Computed values

Within DFT-r2SCAN, GaAlTe3 (R3c) (remark: without LO-TO splitting) is found to have a highest phonon wavenumber at q = 0 (without LO–TO splitting) of 256 cm-1.
Sr2ZrAlO6 (Fm-3m) was studied in DFT-HSE06 (remark: without LO-TO splitting), where its highest phonon wavenumber at q = 0 (without LO–TO splitting) equals 805 cm-1.
Within DFT-r2SCAN, BiTeF (P63mc) (+1% biaxial strain in the (0001) plane) (remark: without LO-TO splitting) is found to have a highest phonon wavenumber at q = 0 (without LO–TO splitting) of 209 cm-1.
Within DFT-PBEsol, YSc2InN (P4/mmm) (remark: without LO-TO splitting) is found to have a highest phonon wavenumber at q = 0 (without LO–TO splitting) of 481 cm-1.
CaCu2SiS2Se2 (Fmm2, no. 42) was studied in DFT-r2SCAN (remark: without LO-TO splitting), where its highest phonon wavenumber at q = 0 (without LO–TO splitting) equals 502 cm-1.
Within PET-MAD-S 1.6 (machine-learned potential), PtRh2Cd (Cmmm) (on the lattice of PtRh2Zn) (remark: without LO-TO splitting) is found to have a highest phonon wavenumber at q = 0 (without LO–TO splitting) of 291 cm-1.
CsRb2Au3P2 (cesium rubidium gold phosphide) (R-3m, no. 166) was studied in PET-OMAD-S+D3(BJ) (machine-learned potential) (remark: without LO-TO splitting), where its highest phonon wavenumber at q = 0 (without LO–TO splitting) equals 352 cm-1.
Ta5Pd2 intermetallic (I4/mmm, no. 139) (+2.4% biaxial strain in (001), no Poisson relaxation) was studied in MACE-MPA-0 (machine-learned potential) (remark: without LO-TO splitting), where its highest phonon wavenumber at q = 0 (without LO–TO splitting) equals 141 cm-1.
VAs4 (C2/c) was studied in DFT-r2SCAN (remark: without LO-TO splitting), where its highest phonon wavenumber at q = 0 (without LO–TO splitting) equals 308 cm-1.
Within DFT-PBEsol, Lu2GaTe (lutetium gallium telluride) (R-3m, no. 166) (remark: without LO-TO splitting) is found to have a highest phonon wavenumber at q = 0 (without LO–TO splitting) of 190 cm-1.
Within DFT-PBEsol, K2H2S (C2/c, no. 15) (remark: without LO-TO splitting) is found to have a highest phonon wavenumber at q = 0 (without LO–TO splitting) of 3951 cm-1.
corundum V2O3 ((11-20) plane strained biaxially by -1%) was studied in DFT-PBEsol (remark: without LO-TO splitting), where its highest phonon wavenumber at q = 0 (without LO–TO splitting) equals 647 cm-1.
Within PET-OMat-S+D3(BJ) (machine-learned potential), ordered Hg0.75Zn0.25S0.5Te0.5 (Pmm2, no. 25) (remark: without LO-TO splitting) is found to have a highest phonon wavenumber at q = 0 (without LO–TO splitting) of 250 cm-1.
Within DFT-HSE06, TlPbI3 (thallium lead iodide) (I4/mcm, no. 140) (remark: without LO-TO splitting) is found to have a highest phonon wavenumber at q = 0 (without LO–TO splitting) of 118 cm-1.
Within DFT-PBEsol, AuSi2P3 (Imm2) (remark: without LO-TO splitting) is found to have a highest phonon wavenumber at q = 0 (without LO–TO splitting) of 514 cm-1.
ordered Sn0.25Si0.75 (P-6m2, no. 187) was studied in DFT-PBEsol (remark: without LO-TO splitting), where its highest phonon wavenumber at q = 0 (without LO–TO splitting) equals 462 cm-1.